Computed values

## chalcopyrite CdSnP<sub>2</sub>
derived from G0W0 from r2SCAN (with r2SCAN's spin-orbit coupling added) results
computed mismatch between 1.7 eV and the gap by G0W0 with spin-orbit coupling: 0.59 eV

## zinc-blende GaP (F-43m)
derived from G0W0 from r2SCAN (with r2SCAN's spin-orbit coupling added) results
computed mismatch between 1.7 eV and the gap by G0W0 with spin-orbit coupling: 0.69 eV

## BaMgSbH (P4/nmm)
derived from G0W0 from r2SCAN (with r2SCAN's spin-orbit coupling added) results
computed mismatch between 1.7 eV and the gap by G0W0 with spin-orbit coupling: 0.04 eV

## Cs<sub>2</sub>PoI<sub>6</sub> (Fm-3m)
derived from G0W0 from r2SCAN (with r2SCAN's spin-orbit coupling added) results
computed mismatch between 1.7 eV and the gap by G0W0 with spin-orbit coupling: 0.53 eV